Simulation summary

gaseous MgCp(SiMe3), name: (cyclopentadienyl)(trimethylsilyl)magnesium
functional: ωB97M-V//ωB97X-D3(BJ)
Si 3p share of the orbital emptied by vertical ionization: 48 %
Mg 3s share of the orbital emptied by vertical ionization: 21 %
C 2p share of the orbital emptied by vertical ionization: 12 %
H 1s share of the orbital emptied by vertical ionization: 9 %
Si 3s share of the orbital emptied by vertical ionization: 5 %
share of the orbital emptied by vertical ionization that lies outside the free atoms' occupied shells: 4 %